First-principles data

Crystal, Space group, Functional, Worst-axis ρ_0λ [×10⁻¹⁶ Ω m²]
In₅Sn, C2/m, r2SCAN, 10.1